[DFT (LDA)] Ge6Si3C [I-4m2], tin substituting for carbon (SnC), substitution level 1/5: mean density of states in a window of roughly ±0.4 eV centred on EF = 0.056 states/eV per atom
[HISS] Sr3NiAl3Ge2 [P31m]: mean density of states in a window of roughly ±0.4 eV centred on EF = 0.341 states/eV per atom